| compound | space group | case | theory | remark | result |
|---|---|---|---|---|---|
| 3C-SiC | F-43m | Se on C's site, with the pure elements as reservoirs | HSE06 hybrid DFT | not checked against measurements | formation energy with Fermi level in mid gap 2.37 eV; most stable charge with Fermi level in mid gap 2 e; formation energy with Fermi level at valence band top (charge +2) 0.14 eV; formation energy with Fermi level at valence band top (charge +1) 2.04 eV; formation energy with Fermi level at valence band top (charge 0) 4.23 eV |
| interstitial H in amorphous In-Ga-Zn oxide (In:Ga:Zn = 4:2:3) | - | - | DD-PBE0 | a learned potential made the glass; the activation energy is too high, to judge by measurements | standard deviation over samples of the long-range migration barrier from the deepest site (charge +1) 0.20 eV |
| bond scission of adsorbed C<sub>2</sub>H<sub>2</sub> that gives CHC* and H* on molybdenum (110) | - | - | harmonic transition-state theory on rev-vdW-DF2 | this method missed its lab check on barriers | log10 of the forward rate constant in s⁻¹ (200 °C) 3.5; log10 of the forward rate constant in s⁻¹ (300 °C) 5.3; log10 of the forward rate constant in s⁻¹ (400 °C) 6.5; log10 of the backward rate constant in s⁻¹ (300 °C, per site at unit coverages) 4.1; log10 of the reaction probability per collision from the gas (300 °C) 0.0 |
| In-doped 4H-SiC (P6₃mc, 1.0×10²¹ cm⁻³, 2.08% of Si sites substituted) | - | neutral dopant in a periodic supercell, hexagonal site with 4 C neighbors, undoped r2SCAN lattice parameters, 3m site symmetry, without SOC | TASK on r2SCAN geometries | not checked against measurements; another form is close in energy, and other methods may prefer it | shift on doping of the lowest level into which the conduction band edge splits 0.025 eV; spectral weight of the lowest level into which the conduction band edge splits 29 %; shift on doping of the second-lowest level into which the conduction band edge splits 0.074 eV; spectral weight of the second-lowest level into which the conduction band edge splits 60 % |
| atomic oxygen incorporated interstitially just below the Si-terminated (10-12) facet of TaSi<sub>2</sub> | - | O coverage 4.9 atoms/nm² (5 per cell), most weakly bound atom at its most stable subsurface site within 2.15 Å of the surface, the rest staying adsorbed | r2SCAN+rVV10 on rescaled rev-vdW-DF2 geometries | the same calculation in rev-vdW-DF2 missed its lab check on pure metals | energy relative to O on the surface 0.94 eV |
| alpha-alumina | R-3c | Pd at the Al position, energetically preferred configuration in each charge state | r2SCAN meta-GGA | the supercell may bias an open shell's anisotropy; not checked against measurements | lowest principal value of the elastic dipole (positive if it expands the crystal) (charge 0) 9.6 eV; middle principal value of the elastic dipole (positive if it expands the crystal) (charge 0) 10.4 eV; highest principal value of the elastic dipole (positive if it expands the crystal) (charge 0) 16.7 eV |
| gas-phase reaction SiCl3CH3 → SiCl2CH3 + Cl | - | - | a collision-limit estimate on CCSD(T)//PBE0-D3(BJ) with Lindemann falloff | not checked against measurements | log10 of an upper bound on the rate constant in s⁻¹ (300 °C, in 100 Pa of N2) -24.6 |
| O in an interstitial site of the Σ3 (111)[1-10] symmetrical tilt boundary in CsCl-structured RhAl | - | 0.61 nm² per solute atom | GGA-PBEsol | not checked against measurements | segregation energy from an interstitial site in bulk RhAl (negative if bound) (most stable site) -1.20 eV |
| AsH<sub>2</sub>(NCO)⁺ → AsH<sub>2</sub>⁺ + NCO (gas phase) | - | - | ωB97M-V//ωB97X-D3(BJ) | not checked against measurements | dissociation energy at 0 K 2.86 eV |
| aqueous [Co(C<sub>6</sub>H<sub>6</sub>O<sub>7</sub>)(H<sub>2</sub>O)<sub>3</sub>] complex | - | octahedral, quartet, ligand bound by 1 alcohol OH and 2 carboxyl O, protonated at carboxyl O and coordinated alcohol O; ligand, in any protonation state: citrate | ωB97M-V/SMD//B3LYP-D4 with no outer waters | - | HOMO energy -9.608 eV; LUMO energy (may be a diffuse state) 0.565 eV; continuum solvation energy -287.9 kJ/mol; dipole moment 21.18 D |
| amorphous SiO<sub>2</sub> with 4.1×10¹⁴ OH/cm² | - | reaction MoOF4 → MoOF3* + F* at a full inhibitor layer of bis(dimethylamino)dimethylsilane (bound by SiMe2(NMe2)2 + H* → SiC4H12N* + C2H7N; 2.1 per nm²), less one molecule per cell,, 1.45 nm² surface unit cell | r2SCAN+rVV10 | one patch of a glass that a learned potential made; the reference layer relaxed to a lower form; the slab has a lower form | reacting Mo-O distance at the transition state 1.93 Å; reacting F-Si distance at the transition state 1.65 Å; reacting Mo-F distance at the transition state 2.41 Å; reacting O-Si distance at the transition state 2.38 Å |
| NMe3 adsorbed on TiN(111), with a full layer of O in the places of the next N | - | molecular adsorbate, areal density 1.08 nm⁻² | rev-vdW-DF2 | an idealized termination; a bond of the surface opens | shortest bond from adsorbate N to surface Ti 2.14 Å |
| Mo(OH)Cl<sub>4</sub> on the Si-terminated (110) surface of Mo<sub>3</sub>Si | - | - | rev-vdW-DF2 | this method missed its lab check | formation energy (against Mo(s), HCl(g), H2O(g) and H2(g)) -4.38 eV |
| free-standing brookite TiO<sub>2</sub>(001) slab with 10 cation layers | - | Miller indices referred to a 9.2 × 5.4 × 5.1 Å cell, clean surface | r2SCAN+rVV10 | not checked against measurements | spacing between cation layers 1 and 2 (counted from the surface, mean of both faces) 2.795 Å; spacing between cation layers 2 and 3 (counted from the surface, mean of both faces) 2.551 Å; spacing between cation layers 3 and 4 (counted from the surface, mean of both faces) 2.559 Å; spacing between cation layers 4 and 5 (counted from the surface, mean of both faces) 2.556 Å; spacing between cation layers 5 and 6 (counted from the surface, mean of both faces) 2.563 Å |
| a-InGaZnO<sub>4</sub> with OH coverage of 6.9 nm⁻² | - | Cl atom (bonded to Ta, and to In of the surface) of intact adsorbed TaCl5, areal coverage of 0.86 per square nanometer | HSE06 ΔSCF on r2SCAN+rVV10 geometries | its lab check passed, but had no case like this; one small patch, and a learned potential made the glass; the surface is metastable, as it has a lower form; at best metastable, as a reacted form is lower; a bond of the surface opens | core-level Cl 2p3/2 binding energy (from the vacuum level of the adsorbate-free surface, calibrated to one measured line) 203.76 eV |
| polar orthorhombic (Pca21) ZrO2 with Lu on 18.8% of the cation sites and compensating vacancies on 4.69% of the O sites | - | stress-free, one quasi-random Zr26Lu6O61 cell, single domain, axis 1 the long one and 3 along the polarization as counted from fluorite | DFT-LDA | not checked against measurements; the polar phase is strongly distorted | elastic constant C44 64 GPa; elastic constant C55 64 GPa; elastic constant C66 77 GPa |
| initially bare Ru(0001), after adsorbing 5.3 Cl per nm² | - | 0.76 nm² cell | r2SCAN+rVV10 | - | mean Bader charge (added Cl bonded to 3 Ru, in an fcc hollow) -0.49 e; mean Cl-Ru bond length (added Cl bonded to 3 Ru, in an fcc hollow) 2.484 Å |
| cubic Y2O3 | Ia-3 | N on O's site, charge +3, spin 1, about C1 symmetry, nucleus: Y with 6 O at 2.13 to 2.63 Å, 3.39 Å from the atom with the most spin | PBEsol on HSE06 geometries | this charge is never the stable one | net spin on the atom (in its Voronoi cell) 0.007 electrons |
| reaction H<sub>2</sub>O<sub>2</sub> + GeH<sub>2</sub>(OH)(GeH<sub>3</sub>) → H<sub>2</sub>O + GeH<sub>2</sub>(OOH)(GeH<sub>3</sub>) in aqueous solution | - | in pure water, 1 M undissociated molecules, continuum solvation only | DLPNO-CCSD(T)/CBS//B3LYP-D4 plus ωB97M-V/SMD solvation | checked against only a few measurements | Gibbs energy of reaction at 25 °C 4.1 kJ/mol |
| pristine (001) facet of C54-type TiSi<sub>2</sub> | - | C atom (in C2H6In; bonded to 3 H and In, and to Ti of the surface) of reacted InMe3 (split into C2H6In (on Si and Ti) and CH3 (on Si)), areal coverage of 0.64 per square nanometer | RPBE ΔSCF on r2SCAN+rVV10 geometries | its lab check passed, but had no case like this; the thin slab distorts; the surface is metastable, as it has a lower form; other products may be lower | core-level C 1s binding energy (from the Fermi level, calibrated to one measured line) 283.95 eV |
| hydrogenated amorphous carbon (a-C:H) with 36% H (modelled as C96H54) | - | one NO molecule, at one cell's lowest site, centred 2.57 Å from the nearest atom of the undisturbed glass, closest contact O to H 2.45 Å, at rest | r2SCAN+rVV10 | the glass is a bond-switching model; the search can miss sites where the gas takes an electron or reacts | Bader charge of the molecule -0.13 e; share of the free molecule's spin that stays on it 1; bond length in the molecule 1.177 Å; largest displacement of an atom of the glass 0.02 Å; strain energy of the glass 0.00 eV |
| gaseous n-C6H14 | - | name: hexane | PBE0-D3(BJ)//ωB97X-D3(BJ) | - | vertical ionization energy 10.48 eV; adiabatic ionization energy 9.60 eV |
| P segregant at the Ti-terminated Ru(0001)/TiN(111) coincidence interface | - | most stable solute position, Γ = 1/1.01 atoms/nm², 16:13 interface supercell, twisted by 13.9°, TiN lattice strained 0.3% and 0.3% | r2SCAN meta-GGA | an idealized interface, with no sites tried inside the TiN | shortest P-Ru distance from the solute 2.38 Å; shortest P-Ti distance from the solute 2.45 Å; Bader charge of the P solute -0.54 e; Voronoi volume of the P solute 13.2 Å³ |
| antipolar Pbca-Hf<sub>0.5</sub>Zr<sub>0.5</sub>O<sub>2</sub> with 12.5% of the host cations replaced by lanthanum and 12.5% by tantalum | - | no applied stress, one SQS realization with cell contents Hf<sub>12</sub>Zr<sub>12</sub>La<sub>4</sub>Ta<sub>4</sub>O<sub>64</sub> | HSE06 on r2SCAN+rVV10 geometries | not checked against measurements; the polar phase is strongly distorted | energy relative to the polar Pca21 phase 15.5 meV per formula unit |